Calculated properties

Crystal & Case & Method & Remark & Result \\
\hline
tetragonal (P42/nmc) ZrO2 with Sc on 6.25% of the cation sites and compensating vacancies on 1.56% of the O sites & clamped to the polar phase's (111) plane at -2% biaxial strain, in its own lowest orientation, one quasi-random Zr30Sc2O63 cell & PBEsol & not checked against measurements & shortest edge of the pseudocubic cell 5.057 Å; middle edge of the pseudocubic cell 5.062 Å; longest edge of the pseudocubic cell 5.164 Å \\
amorphous organosilicate dielectric (SiCOH) averaging 0.33 methyl groups per silicon atom (simulated as Si$_{30}$C$_{10}$O$_{55}$H$_{30}$) & reaction Si-O + HF → Si-F + H-O of one molecule with one Si-O bond, at one 1.6 Å bond picked as typical, with the attacked Si bonded to 4 O, and the leaving O to 2 Si at an angle of 164° to the bond & rev-vdW-DF2 on r2SCAN+rVV10 geometries & the same calculation in r2SCAN+rVV10 missed its lab check on reaction energies; the glass is a bond-switching model & reaction energy (from the free gas and the empty glass, negative if favourable) 0.04 eV \\
clean Si(100)-p(2×2) with buckled dimers & N atom (in C4H13N2Si; bonded to 2 C and Si, and to Si of the surface) of reacted SiH(NMe2)3 (split into C4H13N2Si (on Si) and C2H6N (on Si)), coverage 0.85 per nm² & PBEsol ΔSCF on r2SCAN+rVV10 geometries & not checked against measurements; other products may be lower & core-level N 1s binding-energy shift (relative to N bonded to 2 C and Si in gaseous SiH(NMe2)3) 1.30 eV \\
Ru(0001), with a full layer of H in fcc hollows & C atom (in C4H9O; bonded to 3 H and C) of reacted butanal (turned into C4H9O (with H from the slab, on Ru)), coverage 0.99 per nm² & PBEsol ΔSCF on r2SCAN+rVV10 geometries & not checked against measurements; other products may be lower; the hole is probably overscreened in this small cell & core-level C 1s binding-energy shift (relative to C bonded to 3 H and C in gaseous butanal, after adding the adsorbate-free surface's work function) -1.03 eV \\
lone Ru ad-atom on Ir(111) & - & r2SCAN+rVV10 & functionals disagree on its spin & distance to the nearest Ir atom (at the easiest hop's saddle) 2.41 Å; height above the clean surface's outermost atom (at the easiest hop's saddle) 1.95 Å; Bader charge (at the easiest hop's saddle) 0.36 e; magnitude of its Hirshfeld spin moment (at the easiest hop's saddle) 2.45 μB \\
amorphous SiO$_{2}$ dried to 1.4 free OH per nm², with strained Si atoms exposed & butanethiol adsorbed, 1.45 nm² cell & transition-state theory on r2SCAN+rVV10 & not checked against measurements; one patch of a glass that a learned potential made; the slab has a lower form & Arrhenius activation energy of molecular desorption (250 °C) 1.08 eV; log10 of the prefactor of molecular desorption in s⁻¹ (250 °C) 18.2; log10 of the rate constant of molecular desorption in s⁻¹ (150 °C) 5.3; log10 of the rate constant of molecular desorption in s⁻¹ (250 °C) 7.8; log10 of the rate constant of molecular desorption in s⁻¹ (350 °C) 9.4; log10 of the rate constant of molecular desorption in s⁻¹ (450 °C) 10.6 \\
cation-deficient wurtzite Al$_{0.75}$Sc$_{0.25}$N with 6.25% of cation sites vacant to compensate Zr on 18.8% of cation sites & stress-free, one quasi-random Al24Sc12Zr9N48 cell, single domain & HSE06 & not checked against measurements & elastic constant C11 270 GPa; elastic constant C12 162 GPa; elastic constant C13 131 GPa; elastic constant C33 169 GPa; elastic constant C44 119 GPa \\
transition state of the gas-phase protolysis Ni(CH2CHCH2)Cp + HI → NiCpI + CH3CHCH2 & triplet path & ωB97X-D3(BJ) & - & H-C distance (forming bond) 2.92 Å; H-C Mayer bond order (forming bond) 0.00 \\